Calculated properties

r²SCAN run on α-Bi2Mg3, (01-11)-oriented surface finished: surface energy = 0.4 J/m2
r2SCAN+rVV10 run on LiAl5O8 in F-43m, (100) surface finished: surface energy = 1.4 J/m2
r²SCAN run on K4TeO5 in P42/mnm, (001) surface finished: surface energy = 0.5 J/m2
r²SCAN run on tetragonal AcGe2 in #141, (112)-oriented surface finished: surface energy = 0.6 J/m2
r²SCAN run on CsCl-type CoTi, (110)-oriented surface finished: surface energy = 2.3 J/m2
r²SCAN run on CoSn2 in I4/mcm, (312) surface finished: surface energy = 0.8 J/m2
r²SCAN run on Cu3TaSe3S in R3m, (21-31) surface (remark: may be polar) finished: surface energy = 0.6 J/m2
r²SCAN run on cubic Cu2Mg in #227, (311)-oriented surface finished: surface energy = 1.4 J/m2
r²SCAN run on hexagonal SnTi4C3 in #194, (10-10)-oriented surface finished: surface energy = 2.0 J/m2
r2SCAN+rVV10 run on monoclinic GaK3Te3 in #14, (021)-oriented surface (remark: perhaps lowered by a distortion) finished: surface energy = 0.3 J/m2
r2SCAN+rVV10 run on monoclinic In3AsSe3 in #8, (31-1)-oriented surface finished: surface energy = 0.6 J/m2
r²SCAN run on CdZn4S5 in P63mc, (11-21) surface (remark: may be polar) finished: surface energy = 0.5 J/m2
r²SCAN run on Sr24Hf5WO36 in P-3, (110) surface finished: surface energy = 0.8 J/m2
r²SCAN run on Ni4FeS4 in I-42m, (101) surface finished: surface energy = 0.6 J/m2
r2SCAN+rVV10 run on tetragonal Al2HfGe in #119, (111)-oriented surface finished: surface energy = 1.5 J/m2
r²SCAN run on trigonal Bi2RhMg in #164, (10-11)-oriented surface finished: surface energy = 0.7 J/m2
GGA-PBEsol run on tetragonal AlGa2Ti4Ge5 in #119, (118)-oriented surface finished: surface energy = 1.6 J/m2
r²SCAN run on CaYBiSe4 in Pnma, (001) surface finished: surface energy = 0.3 J/m2
r²SCAN run on triclinic MoTi5Mg4O16 in #1, (11-2)-oriented surface (remark: may be polar) finished: surface energy = 1.2 J/m2
r²SCAN run on tetragonal Y4SiSe3 in #139, (001)-oriented surface finished: surface energy = 0.7 J/m2
r²SCAN run on Cu2ZnSnTeSe3 in Cm, (10-1) surface finished: surface energy = 0.4 J/m2
r2SCAN+rVV10 run on rhombohedral In4ZnP4S in #160, (11-23)-oriented surface (remark: may be polar) finished: surface energy = 0.9 J/m2
r²SCAN run on tetragonal Fe5SiB2 in #140, (103)-oriented surface finished: surface energy = 2.5 J/m2
r²SCAN run on L10 PtFe in #123, (100)-oriented surface finished: surface energy = 2.3 J/m2
r²SCAN run on In2TiO5 in Pnma, (100) surface finished: surface energy = 1.0 J/m2
r²SCAN run on Chevrel-phase Mo3Se4, (2-1-13)-oriented surface finished: surface energy = 0.4 J/m2
r²SCAN run on orthorhombic PbBaSi2O6 in #63, (100)-oriented surface finished: surface energy = 0.9 J/m2
r²SCAN run on tetragonal Cd7Hg16Mg8SrS32 in #121, (103)-oriented surface finished: surface energy = 0.5 J/m2
r²SCAN run on orthorhombic BiPd3 in #51, (100)-oriented surface finished: surface energy = 1.0 J/m2
r2SCAN+rVV10 run on triclinic SbN9 in #2, (102)-oriented surface finished: surface energy = 0.2 J/m2
r²SCAN run on orthorhombic Pt3Ge2 in #63, (100)-oriented surface finished: surface energy = 1.1 J/m2
r²SCAN run on tetragonal Pd4CaSb2 in #136, (201)-oriented surface finished: surface energy = 1.0 J/m2